First-principles data

ωB97M-V/SMD//B3LYP-D4 with no outer waters gives [Ga(CHN₄)(H₂O)₅]2+ (solvent: water) (octahedral, singlet, ligand bound by 1 ring N; ligand, in any protonation state: tetrazolate) a Wiberg bond order of the Ga–N(ring) bond of 0.51, a min. Ga–O(aqua) Wiberg bond order (WBO) of 0.38 and a largest Wiberg index between gallium and any aqua ligand of 0.39.
ωB97M-V/SMD//B3LYP-D4 with no outer waters predicts that Ga(C₂H₃N₃)(H₂O)₅³⁺ (aq) (octahedral, singlet, ligand bound by 1 ring N, protonated at ring N; ligand, in any protonation state: 1,2,4-triazole) has a Wiberg bond order of the Ga–N(ring) bond of 0.48, a min. Ga–O(aqua) Wiberg bond order (WBO) of 0.39 and a largest Wiberg index between gallium and any aqua ligand of 0.40.